{"formula": "InTe", "sg": "I4/mcm", "case": "+3% biaxial strain in (001), no Poisson relaxation", "xc": "DFT (LDA)", "energy relative to the unstrained cell [meV/atom]": 10.31, "mean in-plane stress, positive in tension [GPa]": 1.721}
{"formula": "PtRu2", "sg": "I4/mmm", "xc": "DFT (PBE)", "volume [Å³/atom]": 14.4}
{"formula": "HfZr3O8", "sg": "Immm", "xc": "MACE-MPA-0 (machine-learned potential)", "volume [Å³/atom]": 13.2}
{"formula": "ZrTe2", "case": "2D slab", "xc": "DFT (PBEsol)", "remark": "without LO-TO splitting", "top optical phonon [cm-1]": 219}
{"formula": "TiMo2PtS8", "sg": "P3m1", "case": "+1% biaxial strain parallel to (0001)", "xc": "GFN1-xTB (tight binding)", "remark": "doubtful: it relaxed to a cell whose proportions differ from the given one's by over 8%", "volume [Å³/atom]": 17.6}
{"formula": "TlGaSTe", "sg": "Pm", "xc": "DFT (r2SCAN)", "calculated band gap [eV]": 0.48}
{"formula": "Cs2AgYCl6", "sg": "Fm-3m", "case": "+1.5% [001] uniaxial strain", "xc": "DFT (PBEsol)", "hole mass (harmonic mean over directions) [m_e]": 0.821, "energy relative to the unstrained cell [meV/atom]": 0.527, "uniaxial stress, positive in tension [GPa]": 0.412}
{"formula": "rock salt TaC", "xc": "MACE-MPA-0 (machine-learned potential)", "bulk modulus [GPa]": 385, "experiment": "bulk modulus 330 GPa (298 K, isothermal)"}
{"formula": "AlB5N6", "sg": "Pm", "xc": "PET-OMAD-S (machine-learned potential)", "remark": "doubtful: it includes the strain energy of another functional's geometry", "energy of formation [eV/atom]": -1.15}
{"formula": "Cs2YAsSe", "sg": "P-6m2", "case": "+0.8% [11-20] uniaxial strain", "xc": "DFT (PBE)", "volume [Å³/atom]": 48.0}
{"formula": "Hf2TiO6", "sg": "P-3m1", "case": "at the lattice parameters of Hf2ZrO6", "xc": "DFT (PBEsol)", "hole mass (harmonic mean over directions) [m_e]": 0.697}
{"formula": "Cs2CuInI6", "sg": "Fm-3m", "case": "at 4 GPa", "xc": "PBE+D3", "remark": "without LO-TO splitting", "top optical phonon [cm-1]": 162}